First-principles data

## zincblende InP in F-43m, #216, phosphorus–beryllium complex (P_In–Be_In), charge +1, Cs symmetry, local vibrational mode: the 7th highest of 14 found about its light atoms, mostly of atoms other than the defect's Be and P, in a phonon gap
r²SCAN results
remark: further local modes may be missing; the cell may be too small
fractional contribution to the mode's kinetic energy from one P neighbor 2.27 Å from the defect P (top contributor of 2 such neighbors): 0.34
kinetic energy distribution (KED) fraction of the mode for P at 2.27 Å from the defect P (lower-share atom of 2): 0.32
fractional contribution to the mode kinetic energy from one P neighbor 2.28 Å from the defect's P: 0.22

## 4H-SiC, fluorine–magnesium complex (F_i–Mg_Si), 4H polytype, charge 0, Cs symmetry, local vibrational mode: the highest of 6, mostly of atoms other than the defect's F and Mg
r²SCAN results
remark: may lie within the host's longitudinal optical band
fraction of the mode's kinetic energy on a C atom 2.01 Å from the defect's Mg atom: 0.34
fraction of the mode's kinetic energy on a C atom 2.02 Å from the defect's Mg atom: 0.28

## wurtzite GaN in P63mc, Sc on Ga's site next to Si on Ga's site, charge +1, C1 symmetry, local vibrational mode: the highest of 7, mainly a stretch of N-Si
r²SCAN results
mode kinetic energy fraction on N at 1.75 Å from the defect's Si: 0.67
mode kinetic energy fraction on the defect Si: 0.20
angle of the mode eigenvector to the crystallographic c axis at the defect's silicon atom: 71 deg

## ordered Hf0.5Zr0.5O2 in Pc, #7, yttrium–nitrogen complex (Y_Zr–N_O), polar orthorhombic phase, Hf and Zr in alternate (001) planes, charge +3, at a 3-fold site of O, C1 symmetry, local vibrational mode: the 2nd highest of 2, mainly a stretch of O-N
r²SCAN results
mode kinetic energy fraction on the defect N: 0.62
mode kinetic energy fraction on O at 1.36 Å from the defect's N: 0.29
mode kinetic energy fraction on O at 1.34 Å from the defect's N: 0.07

## wurtzite ZnO in P63mc, #186, nitrogen–copper complex (N_O–Cu_Zn), charge -1, C3v symmetry, local vibrational mode: the 2nd highest of 2, degenerate
r²SCAN results
remark: may lie within the host's longitudinal optical band
mode kinetic energy fraction on the defect N: 0.81
fraction of the mode's kinetic energy on a Zn atom 1.92 Å from the defect's N atom: 0.04
fraction of the mode's kinetic energy on a Cu atom 1.88 Å from the defect's N atom: 0.04
angle of the mode eigenvector to the crystallographic c axis at the defect's nitrogen atom: 38 deg

## w-AlN, hydrogen–calcium complex (H_i–Ca_Al), charge +1, C1 symmetry, local vibrational mode: the 2nd highest of 3, a bend or wag of H across its bond to N
r²SCAN results
mode kinetic energy fraction on the defect H: 0.91
mode kinetic energy fraction on N at 1.02 Å from the defect's H: 0.03
angle of the mode eigenvector to the crystallographic c axis at the defect's hydrogen atom: 19 deg

## zincblende Si0.5Ge0.5 in F-43m, #216, oxygen–boron complex (O_i–B_Ge), an ordered alloy, charge -1, Cs symmetry, local vibrational mode: the 4th highest of 11
r²SCAN results
mode kinetic energy fraction on the defect B: 0.80
fraction of the mode's kinetic energy on a Si atom 2.11 Å from the defect's B atom: 0.10
kinetic energy fraction of the mode localized on the larger contributor of the 2 Si neighbors at 2.10 Å from the defect B: 0.05
lesser of the fractional contributions to the mode kinetic energy from the 2 Si neighbours 2.10 Å away from the B of the defect: 0.04
displacement angle θ relative to ⟨111⟩ (defect B): 26 deg

## 2H-MoS2 in P63/mmc, #194, carbon–carbon complex (C_S–C_S), 2H polytype, at the measured lattice, charge -2, D3h symmetry, local vibrational mode: the 4th highest of 4, mostly of atoms other than the defect's C and C, in a phonon gap
r²SCAN results
kinetic energy fraction of the mode localized on the larger contributor of the 2 Mo neighbors at 2.03 Å from the defect C: 0.23
lesser of the fractional contributions to the mode kinetic energy from the 2 Mo neighbours 2.03 Å away from the C of the defect: 0.22
fraction of the mode's kinetic energy on a Mo atom 2.02 Å from the defect's C atom: 0.21
fractional contribution of one of the defect's two carbon atoms to the kinetic energy of the mode: 0.02
fraction of the mode's kinetic energy on the other of the two defect C atoms: 0.02